CuZnO2 in #115 / PBE / cell volume per atom: 12 Å³/atom
CaF2-type CoSi2, at 15 GPa / r2SCAN / min. optical phonon freq. at Γ (imag. as negative): 386.3 cm^-1
Ti2PdZn in #123, +2% biaxial strain in the (001) plane / MACE-MPA-0 (machine-learned potential) / cell volume per atom: 16 Å³/atom
TeI2 in #136 / r²SCAN+D3(BJ) / crystal density: 4.294 g/cc / avg. NN distance r_NN: 2.986 angstrom / lattice parameter along the a axis: 8.488 angstrom / c: 4.094 angstrom / ⟨d_NN⟩ (Te site, 4-fold coordination): 2.986 angstrom